Calculated properties

r2SCAN gives a neutral vacancy on the oxygen sublattice (V_O) in ErY2CuO6 (P1, no. 1) (in the oxygen-rich limit) an energy of formation of 2.16 eV.